Computed values

At the AM05 level, Cd at the Mg position (Cd_Mg) in intermetallic MgHfBi (space group I4/mmm) (doped with 25% cadmium) shows a DOS within ~0.4 eV of EF of 0.462 states/eV per atom.